With HSE06 ΔSCF on r2SCAN geometries, we obtain for a Ga atom (neighbours O at 1.82, 1.84, 1.85 and 1.86 Å; nearest metal Zn at 2.72 Å) in low-density amorphous InGaZnO₄ (5.53 g/cm³) (defect-free, quenched sample 2) (remark: not checked against measurements; a learned potential made the glass) a ΔBE(Ga 2p) relative to the Ga mean in the defect-free film of 0.02 eV.
With HSE06-D3(BJ)//r2SCAN+rVV10, we obtain for the etch step (*O)Si(CH3)3 + HCl(g) → (*O)SiCl(CH3)2 + CH4(g) (HCl replacing CH3) on α-cristobalite SiO₂(101) with surface densities of 2.4 × 10^14 cm⁻² OSiMe3 and 2.4 × 10^14 cm⁻² OH (1.63 nm² cell) (remark: r2SCAN+rVV10 missed its lab check on barriers) an energy barrier from the adsorbed state of 1.82 eV, an apparent activation barrier relative to the separated reactants of 1.34 eV, a reverse activation barrier relative to the adsorbed products of 2.74 eV and a max_(i<j) (Ej − Ei) along the reaction path, including desorption of 1.82 eV.
Calculations on substitutional vanadium in c-Si (charge -1, spin 1, about Td symmetry, nucleus: Si with 4 Si at 2.35 to 2.36 Å, 5.95 Å from the atom with the most spin, mean of 12 alike) with r2SCAN on HSE06 geometries (remark: the isotropic part lacks core polarization) yield an isotropic HFCC of ²⁹Si of 2.11 MHz and an anisotropic ²⁹Si hyperfine constant b (A∥ = a + 2b) of 0.12 MHz.
Calculations on a recoil event initiated on the oxygen sublattice of HfO₂ (monoclinic baddeleyite structure, axes a < b < c, β = 99°, bonded to 4 Hf, 192-atom cell at 0 K, kicked about 3° off the line of one of its bonds, towards that neighbour, 3° from pointing at a bonded neighbour, 53° from the c axis, on a line that passes 0.1 Å from the Hf atom 2.1 Å ahead, one trajectory after a recoil of 35.7 eV) with PBEsol on r2SCAN geometries (remark: not checked against measurements; the pseudopotentials are a few % off in the closest collision) yield a trajectory maximum of E_pot − E_pot(perfect crystal) of 32.27 eV.